Task: estimate the r2SCAN with HSE06 band edges result for Cu on Mg's site in Sr2MgH6 in P-3m1 (remark: further charges may be stable).
Answer: unpaired electrons (charge +3) 0.00, unpaired electrons (charge +2) 1, unpaired electrons (charge +1) 0.00 and unpaired electrons (charge -1) 0.00

Q: What does r2SCAN give for the random-alloy phase of ScS₀.₇₃₃P₀.₂₆₇ in Fm3̄m?
A: The mixing energy is -40.3 meV/atom, the interaction parameter is -0.412 eV per shared site, the density is 3.54 g/cm³ and the volume above Vegard's law is 0.2 %.

Q: What does r2SCAN give for HfPdSb (100) in Pnma (top layer Hf, then Pd)?
A: The work function is 3.47 eV.

Task: estimate the r2SCAN with HSE06 band edges result for an Y self-interstitial (Yᵢ) in spinel Y₂MgS₄ (under the most favorable growth conditions for the defect) (remark: further charges may be stable).
Answer: formation energy with Fermi level at valence band top (charge +3) -5.79 eV, formation energy with Fermi level at valence band top (charge +2) -3.66 eV and formation energy with Fermi level at valence band top (charge +1) -1.19 eV